With LAK on r²SCAN geometries, we obtain for a Ga atom (bonded to 4 O; 3.98 Å from the defect) at interstitial H (charge -1; as H on metal; nearest metals Zn at 1.7 Å, Zn at 1.7 Å, Ga at 2.8 Å, Ga at 3.0 Å and Ga at 3.4 Å) in amorphous In-Ga-Zn oxide (In:Ga:Zn = 1:3:2) (remark: such values missed their lab check; a learned potential made the glass; usually not the lowest form at this charge) a ⁷¹Ga quadrupole coupling constant (C_Q) of 17.9 MHz.
With RPBE on rescaled rev-vdW-DF2 geometries, we obtain for the Ag_Ta defect 4.6 Å below the Ta(110) surface (remark: the same calculation in rev-vdW-DF2 missed its lab check on pure metals) a formation energy of substitutional Ag on the Ta site (referenced to the elemental solids) of 0.77 eV.
Calculations on a single Cu adatom at a B-type step on Cu(111) with Ni in every other edge site with GGA-PBEsol (remark: the same calculation in r2SCAN+rVV10 missed its lab check on barriers; the added element's arrangement is assumed) yield an upper-terrace surface diffusion activation energy, hop mechanism of 0.074 eV, a ledge diffusion barrier, hopping at the foot of the step of 0.430 eV, an Ea for step descent by hopping (initial state at the upper step edge) of 0.500 eV, an EES (hopping), descent saddle relative to terrace saddle of 0.309 eV, a push-out barrier for step descent, from the upper edge of 0.311 eV and a Schwoebel barrier for exchange at the step edge (descent saddle less terrace saddle) of 0.120 eV.
With r²SCAN+rVV10, we obtain for PH₃ adsorbate on a fluorinated wurtzite-type ZnO(101̄0) slab, 11.9 F atoms/nm² (non-dissociative adsorption, θ = 0.75 nm⁻²) (remark: the surface is metastable, as it has a lower form; a bond of the surface opens) a net Bader charge of the adsorbate of 0.27 e and a VL shift upon adsorption of -1.36 eV.